Computed values

MACE-MPA-0 (machine-learned potential) run on Ti3MoIr4 (R-3m) finished: lowest ω_opt(Γ) (< 0 if imaginary) = 56.56 cm⁻¹